transition-state theory on rev-vdW-DF2//r2SCAN+rVV10 run on m-ZrO₂(-111) hydroxylated with 4.5 bridging OH nm⁻², reaction C4H12NOSi* + H2 → C4H13NOSi + H* at a full inhibitor layer of bis(dimethylamino)dimethylsilane (bound by SiMe2(NMe2)2 + H* → SiC4H12N* + C2H7N; 2.3 per nm²), cell footprint 1.33 nm², gas pressure set to 10 Pa (remark: r2SCAN+rVV10 missed its lab check on layers' densities and losses; other bonds change too; with estimated vibrations) finished: E_A (Arrhenius) for volatile product desorption at 250 °C = 0.98 eV, decadic logarithm of the rate constant for release of the gaseous product from the surface in s⁻¹ at 250 °C = 11.8
transition-state theory on ωB97M-V//r2SCAN+rVV10 run on a-Si₃N₄ with 4.3 NH₂/nm² and 4.3 NH/nm², reaction N-H* + Si(nPr)(OMe)3 → N-Si(nPr)(OMe)2* + MeOH (Si(nPr)(OMe)3 = trimethoxy(propyl)silane), cell footprint 1.16 nm², gas pressure set to 10 Pa (remark: not checked against measurements; its edge-sharing tetrahedra may be unusually reactive; one patch of a glass that a learned potential made; the slab has a lower form) finished: E_A (Arrhenius) for volatile product desorption at 250 °C = 0.44 eV, decadic logarithm of the rate constant for release of the gaseous product from the surface in s⁻¹ at 250 °C = 11.3
transition-state theory on optB88-vdW//r2SCAN+rVV10 run on amorphous MoO3 with 4.1 OH per nm² (a model of molybdenum's native oxide), reaction O-H* + Mo(NtBu)2(NMe2)2 → O-Mo(NtBu)2(NMe2)* + HNMe2 (Mo(NtBu)2(NMe2)2 = bis(tert-butylimido)bis(dimethylamido)molybdenum), 1.46 nm² cell, gas at 10 Pa (remark: not checked against measurements; an upper limit; one patch of a glass that a learned potential made) finished: E_A (Arrhenius) for volatile product desorption at 250 °C = 0.63 eV, decadic logarithm of the rate constant for release of the gaseous product from the surface in s⁻¹ at 250 °C = 11.2
transition-state theory on optB88-vdW//r2SCAN+rVV10 run on amorphous RuO₂ film on Ru(0001) bearing 3.8 OH/nm² (model of the native oxide on Ru), reaction OH* + aniline → NHPh* + H2O, cell footprint 1.57 nm², gas pressure set to 10 Pa (remark: not checked against measurements; its electronic state is in doubt; one patch of a glass that a learned potential made) finished: E_A (Arrhenius) for volatile product desorption at 250 °C = 0.72 eV, decadic logarithm of the rate constant for release of the gaseous product from the surface in s⁻¹ at 250 °C = 10.1